{"formula": "Ge2SnSe2Te", "sg": "Imm2", "xc": "PET-OMAD-S (machine-learned potential)", "volume [Å³/atom]": 24.8}
{"formula": "hafnium nickel germanide (HfNiGe5)", "sg": "#123", "xc": "DFT (PBE)", "density [g/cm³]": 8.032, "mean distance to the nearest neighbour [Å]": 2.601, "lattice constant a [Å]": 3.958, "lattice constant c [Å]": 7.922, "mean distance from the Ge site to its first shell of neighbours [Å]": 2.916}